Computed values

Task: estimate the r2SCAN+rVV10 with HSE06 band edges result for R-3m Ba3Nb2O8(01-12) on I-42d CuInSe2(110).
Answer: band offset VBM(film) − VBM(substrate) -2.92 eV and band offset CBM(film) − CBM(substrate) 2.53 eV